Computed values

[harmonic transition-state theory on r2SCAN+rVV10//rev-vdW-DF2] dissociation of adsorbed SiH4 into SiH3* and H* on the Ru/Si-terminated (110) surface of CsCl-type RuSi at a Cl precoverage of 8.2 nm⁻², 0.97 nm² cell (remark: the same calculation in rev-vdW-DF2 missed its lab check on clean surfaces' barriers; the surface itself rearranges; the layer rearranges into a lower form than its reference; the layer has a lower arrangement that the search missed; the layer rearranges into a higher form than its reference, and a lower one may exist; the search may have missed a lower arrangement of the layer): log10 kb (s⁻¹ per site, unit coverages) at 300 °C = 8.6
[rev-vdW-DF2] Co–CH3N(CH2)CH2CH2N(CH3)CH3 bond cleavage, Co(CH3N(CH2)CH2CH2N(CH3)CH3)* → Co* + CH3N(CH2)CH2CH2N(CH3)CH3*, on Co/Si-terminated CoSi2 (110) (remark: this method puts whole depositions too far uphill): reaction energy for separately adsorbed reactants and products = -0.55 eV